Simulation summary

Task: estimate the r²SCAN result for Sc2MgPt2 (P4/mbm).
Answer: Sc 3d electron count per atom (filled states) 1.8, band center ε_3d − EF of occupied Sc states -2.64 eV, Pt 5d electron count per atom (filled states) 9.1 and band center ε_5d − EF of occupied Pt states -3.69 eV

Task: estimate the r²SCAN result for SrCuAl2 (Cmcm).
Answer: Cu 3d electron count per atom (filled states) 9.7, band center ε_3d − EF of occupied Cu states -3.73 eV, Al 3p electron count per atom (filled states) 2.7 and band center ε_3p − EF of occupied Al states -2.60 eV